Computed values

Task: estimate the DFT (PBEsol) result for an Au substitutional on Ni (next to 12 Al) in monoclinic Al8Ni3 (C2/m) (1 in 9).
Answer: average DOS within approximately ±0.4 eV of the Fermi level 0.476 states/eV per atom

Q: What does SevenNet-0 (machine-learned potential) give for tetragonal Y2Sb (I4/mmm) (remark: without LO-TO splitting)?
A: The highest optical phonon frequency at Γ is 147 cm^-1.